When O7 Sb2 Zn2 (space group C2/m) (+2.4% uniaxial strain along [001]) is calculated with r2SCAN50, the calculated E$_{g}$ (direct) is 6.896 eV.
We ran rev-vdW-DF2 on Bi3 Se4 (space group R$\bar{3}$m) (-2% uniaxial strain along [0001]) and found that its calculated VBM–CBM gap is 0.00 eV.
When ordered PbS$_{0.25}$Se$_{0.5}$Te$_{0.25}$ (space group C2/m) (-0.75% biaxial strain in the (001) plane) is calculated with rev-vdW-DF2, the calculated E$_{g}$ (direct) is 0.374 eV.
When Ca2 N1 Sb1 Zn1 (space group P2$_{1}$/m) (+1% biaxial strain in the (100) plane) is calculated with vdW-DF3-opt1, the calculated E$_{g}$ (direct) is 0.785 eV.
When Fe2Co4Si3Ge (space group Pmm2) (-2% uniaxial strain along [001]) is calculated with PET-OMat-S (machine-learned potential), the strain energy is 3.813 meV atom⁻¹ and the uniaxial stress σ (positive in tension) is -5.161 GPa.
We ran EAM (force field) on Ti4NiAg (space group P4/mmm) (-2% biaxial strain in the (110) plane) and found that its V/N is 16.4 Å3/atom.
When Pd1 Ta4 (space group I4/m) is calculated with HSE06 hybrid DFT, the incompressibility is 208 GPa.
We ran r2SCAN meta-GGA on Sc4Te3Se (space group Pm-3m) (Imma order with 50% unlike pairs) and found that its DOS within ~0.4 eV of E$_{F}$ is 0.821 states/eV per atom.
When Ag4 Mg5 Tl1 (space group P4/mmm) (+4.5% biaxial strain in the (001) plane, other dimensions held) is calculated with DFT-LDA, the DOS within ~0.2 eV of E$_{F}$ is 0.316 states/eV per atom.
We ran DFT-LDA on Hf3 S1 Se3 Te2 (space group Cm) and found that its DOS within ~0.2 eV of E$_{F}$ is 0.099 states/eV per atom.
When Al1 Cu1 S2 (space group R$\bar{3}$m) (on the lattice of ScCuS2) is calculated with B1WC, the calculated E$_{g}$ (direct) is 3.214 eV. Experiment gives unstrained Al1 Cu1 S2 (chalcopyrite, I-42d) a band gap of 3.5 eV.
When Hg1 S1 Sn1 Te1 (space group P4/mmm) (at 2 GPa) is calculated with WC, the calculated VBM–CBM gap is 0.00 eV.
When a sheet of InCl3 is calculated with HSE06 hybrid DFT (remark: doubtful: two programs disagree under PBEsol), the directionally averaged hole effective mass (harmonic mean) is 1.399 m₀.
When pyrite-type CoPS is calculated with PET-OMAD-S (machine-learned potential), the G$_{VRH}$ is 113.7 GPa, the isotropic Young's modulus in the Voigt–Reuss–Hill (VRH) scheme is 275.8 GPa, the C11 is 360.8 GPa, the C12 is 59.38 GPa, the C44 is 94.07 GPa and the Poisson's ratio (Voigt–Reuss–Hill average) is 0.212.
We ran r2SCAN meta-GGA on Ca8 Rh1 (space group Fm$\bar{3}$m) and found that its formation energy from the elements is -0.14 eV per atom.
When KAgO2 (space group Pmmm) is calculated with r2SCAN meta-GGA, the electron effective mass m* is 0.77 m₀.
When CB4Cl6O (space group R3m) is calculated with r2SCAN+rVV10, the formation energy from the elements is -0.83 eV per atom.
We ran r2SCAN meta-GGA on Cr3Rh4 (space group I4/mmm) (+3% biaxial strain in the (001) plane, other dimensions held) and found that its average nearest-neighbor distance ⟨d$_{NN}$⟩ is 2.567 angstrom, its minimum first-shell coordination distance d$_{min}$ of Rh is 2.558 angstrom and its maximum first-shell bond length around rhodium is 2.861 angstrom.
We ran SevenNet-0+D3(BJ) (machine-learned potential) on CH$_{4}$N$_{2}$O (space group P4/nmm) and found that its incompressibility is 22 GPa.
We ran HSE06 hybrid DFT on Al5 Ir1 Ni3 Pt1 (space group P4mm) (+1.2% biaxial strain in the (001) plane) and found that its calculated VBM–CBM gap is 0.00 eV.
We ran HSE06 hybrid DFT on Ag3 As1 S4 (space group Pmn2$_{1}$) and found that its calculated E$_{g}$ (direct) is 1.718 eV.
When NaLi2Rh3S6 (space group R-3) (+0.8% uniaxial strain along [0001]) is calculated with mTASK, the electron effective mass m* is 0.67 m₀.
When ordered MgHfSb$_{0.5}$As$_{0.5}$ (space group Cmcm) (+1% biaxial strain in the (001) plane) is calculated with r2SCAN meta-GGA, the DOS within ~0.4 eV of E$_{F}$ is 0.402 states/eV per atom, the strain energy is 2.680 meV atom⁻¹ and the average of the two in-plane principal stresses (tension taken as positive) is 1.935 GPa.
We ran mBJ on MgZnIn4O8 (space group Amm2) (remark: doubtful) and found that its directionally averaged hole effective mass (harmonic mean) is 2.165 m₀.
We ran DFT (PBEsol) on Mg2 Se4 Sn1 (space group I$\bar{4}$2m) and found that its electron effective mass m* is 0.22 m₀.
When Pt4 Sn1 U1 (space group F$\bar{4}$3m) is calculated with HSE06 hybrid DFT, the DOS within ~0.2 eV of E$_{F}$ is 0.846 states/eV per atom, the spin polarisation near the Fermi level is 81.15 % and the maximum local spin moment is 2.179 μ_B.
When Pd2 V1 (space group Immm) is calculated with HSE06 hybrid DFT, the calculated VBM–CBM gap is 0.00 eV.
When CaLi4P2 (space group Cmmm) is calculated with PET-MAD-S 1.6 (machine-learned potential), the formation energy from the elements is -0.70 eV per atom.
When In2 S5 Sn1 (space group P1) is calculated with HSE06 hybrid DFT, the electron effective mass m* is 0.31 m₀.
When F3 Hg1 K1 (space group Pm$\bar{3}$m) is calculated with DFT (PBEsol), the formation energy from the elements is -1.94 eV per atom.
When FeCo2Ga (space group Fm-3m) (-0.8% biaxial strain in the (001) plane) is calculated with PET-OMat-S (machine-learned potential), the strain energy is 0.949 meV atom⁻¹ and the average of the two in-plane principal stresses (tension taken as positive) is -1.607 GPa.
When Al1 As2 Ga2 P1 (space group Imm2) is calculated with r2SCAN meta-GGA, the incompressibility is 79 GPa.